{"compound": "amorphous Ga-Zn-O with Ga:Zn = 1:2", "system": "Zn atom (bonded to 4 O; 1.77 Å from the defect) at an O vacancy (charge +2; the missing O was bonded to 3 Zn; nearest metals Zn at 1.8 Å, Zn at 1.9 Å, Ga at 3.0 Å, Ga at 3.1 Å and Ga at 3.2 Å)", "method": "HSE06 on r²SCAN geometries", "remark": "such values missed their lab check; a learned potential made the glass; includes a lasting rearrangement of the glass", "quadrupole coupling C_Q of ⁶⁷Zn [MHz]": 27.6}